Simulation summary

| compound | symmetry | theory | heat of formation [eV/atom] |
|---|---|---|---|
| triclinic CeHf3O8 | P-1, triclinic | r²SCAN | -3.72 |
| trigonal Sn3TeS2 | P-3m1, trigonal | rev-vdW-DF2 | -0.42 |
| orthorhombic YZr2P3 | Immm, orthorhombic | r²SCAN | -1.62 |
| orthorhombic ZnHfN2 | Pna21, orthorhombic | r2SCAN+rVV10 | -1.16 |
| monoclinic ZrNb5C5 | C2/m, monoclinic | r²SCAN | -0.71 |
| TaRu2Be | Fm-3m | r²SCAN | -0.41 |
| Ag16Sn7IrTe8S16 | Fmm2 | r2SCAN+rVV10 | -0.20 |
| rhombohedral nickel trifluoride | R-3, rhombohedral | r²SCAN | -1.95 |
| monoclinic Nb4BeC2 | C2/m, monoclinic | r²SCAN | -0.35 |
| monoclinic CuAlTeS | Cc, monoclinic | r2SCAN+rVV10 | -0.64 |
| monoclinic SrCa3V4O12 | Pm, monoclinic | r2SCAN+U | -2.94 |
| cubic NiPd3 | Pm-3m, cubic | r²SCAN | 0.03 |
| rhombohedral Tl2SbAsO6 | R3, rhombohedral | r2SCAN+rVV10 | -1.35 |
| antiperovskite Co3ZnN | - | r²SCAN | -0.05 |
| orthorhombic BaAl4O7 | Pnma, orthorhombic | r²SCAN | -3.29 |
| tetragonal AgCuCdSnSe4 | I-4, tetragonal | r²SCAN | -0.44 |
| tetragonal SrMg6Zn2 | P4/mmm, tetragonal | r2SCAN+rVV10 | -0.10 |
| tetragonal Ba3Mo2O7 | I4/mmm, tetragonal | HSE | -2.48 |
| tetragonal Zr8C4O | P-4m2, tetragonal | r²SCAN | -1.07 |
| Zn12Ge5O21(SO3) | P1 | r2SCANh | -1.68 |
| rhombohedral Tb4P3 | R-3m, rhombohedral | r2SCAN+D4 | -1.59 |
| Ga2Se5 | C2/m | rev-vdW-DF2 | -0.38 |
| triclinic Pr3Re2O9 | P-1, triclinic | r²SCAN | -2.81 |
| triclinic LuBi3Cu4W8O32 | P-1, triclinic | HSE | -1.86 |
| Pm2HgSe | P4/mmm | r²SCAN | -1.28 |
| TbTiP | P4/nmm | r²SCAN | -1.24 |
| rhombohedral Er4C2O | R-3m, rhombohedral | r2SCAN+D4 | -1.40 |
| cubic Ti2TcAl | Fm-3m, cubic | r²SCAN | -0.52 |
| tetragonal La2Ni4GaSi3 | P-4m2, tetragonal | r²SCAN | -0.73 |
| monoclinic NaGe3SbTe5 | Cm, monoclinic | r2SCAN+rVV10 | -0.22 |
| orthorhombic ScNiP | Pnma, orthorhombic | GGA-PBEsol | -1.30 |
| trigonal BaCa7Mg4O12 | P3m1, trigonal | PBE0 | -2.77 |